wurtzite GaN, pair made of Zn on the Ga site and Mg on the Ga site, total magnetic moment 2 μB for q = 0 and 1 μB for q = -1; hybrid DFT (HSE06) (remark: depends on the cell's size; such values missed their lab check); reorganisation energy λ for q = 0, starting at the q = -1 equilibrium geometry: 0.16 eV; Huang–Rhys factor on the q = 0 potential energy surface, starting from the q = -1 structure: 2.4; effective harmonic phonon energy of the q = 0 potential energy curve in the 0/-1 configuration coordinate diagram: 24 meV; reorganisation energy λ for q = -1, starting at the q = 0 equilibrium geometry: 0.19 eV; Huang–Rhys factor on the q = -1 potential energy surface, starting from the q = 0 structure: 2.8; effective harmonic phonon energy of the q = -1 potential energy curve in the 0/-1 configuration coordinate diagram: 37 meV
elementary step Pt(CH$_3$)$_2$(CO)$_2$* + * → Pt(CH$_2$)(CH$_3$)(CO)$_2$* + H* on Pt(111); r²SCAN+rVV10//rev-vdW-DF2 (remark: the same calculation in rev-vdW-DF2 missed its lab check); transition-state energy relative to the adsorbed reactant: 0.72 eV; TS energy vs. gas-phase reactant: -2.51 eV